Simulation summary

Cd1 In1 Sr1 in C2/m; DFT-HSE06; calculated bandgap energy: 0.0 eV
O2 Pb1 V1 in R-3m, +3% uniaxial strain along [1-100]; DFT-r2SCAN (remark: without LO-TO splitting); ω_max(Γ): 519 cm^-1